{"compound": "In2Se5", "space_group": "C2", "system": "(001) surface", "method": "r²SCAN+rVV10", "E_surf [J/m²]": 0.2}
{"compound": "Ba24MnZr5O36", "space_group": "P-3", "system": "(10-10) surface", "method": "r2SCAN", "E_surf [J/m²]": 0.8}
{"compound": "Pt31IrS32", "space_group": "Immm", "system": "(112) surface", "method": "r2SCAN", "E_surf [J/m²]": 1.2}
{"compound": "LaIn3S6", "space_group": "P2_1/m", "system": "(10-1) surface", "method": "r2SCAN", "E_surf [J/m²]": 0.2}
{"compound": "orthorhombic LaYO3", "space_group": "Pnma", "system": "(001) surface", "method": "r²SCAN+rVV10", "E_surf [J/m²]": 1.4}
{"compound": "GeSe", "space_group": "Cmcm", "system": "(010) surface", "method": "r²SCAN+D4", "E_surf [J/m²]": 0.1}
{"compound": "Ca3BN3", "space_group": "P4/mmm", "system": "(110) surface", "method": "r2SCAN", "E_surf [J/m²]": 0.7}
{"compound": "Rb3GeTe3", "space_group": "C2/c", "system": "(31-1) surface", "method": "r²SCAN+rVV10", "remark": "may be polar", "E_surf [J/m²]": 0.4}
{"compound": "Fe3Al2Si3", "space_group": "P-1", "system": "(10-1) surface, no spin", "method": "r²SCAN+rVV10", "E_surf [J/m²]": 2.3}
{"compound": "SrBi3Fe3TiO12", "space_group": "R3", "system": "(10-17) surface", "method": "r²SCAN+U", "E_surf [J/m²]": 1.0}
{"compound": "Mn2Fe5Al", "space_group": "R-3m", "system": "(10-10) surface", "method": "r2SCAN", "E_surf [J/m²]": 2.1}
{"compound": "OsVTe3", "space_group": "P2_1/m", "system": "(100) surface", "method": "r²SCAN+rVV10", "E_surf [J/m²]": 0.2}